Computed values

DFT (PBEsol) predicts that Co2Al [P-3m1] has a heat of formation of -0.33 eV/atom. As measured, SiC (phase not stated) has a formation enthalpy of -65.3 kJ/mol (298 K, marked uncertain). DFT (r2SCAN) gives SiC [#8] a heat of formation of -0.06 eV/atom. PET-OMat-S (machine-learned potential) predicts that MoSbBr [P-6m2] (remark: doubtful: it includes the strain energy of another functional's geometry) has a heat of formation of 0.13 eV/atom. DFT (LDA) predicts that ZrGe2SiO8 [#12] has a heat of formation of -2.64 eV/atom.